DFT results

## tetragonal CaNi$_{2}$Ga$_{2}$(100) surface (I4/mmm, #139), 6.1 Å thick film
GGA-PBEsol results
work function φ: 4.02 eV

## tetragonal LaIr$_{2}$Ge$_{2}$(100) surface (P4/nmm, #129), 4.3 Å thick film
HSE results
work function φ: 4.02 eV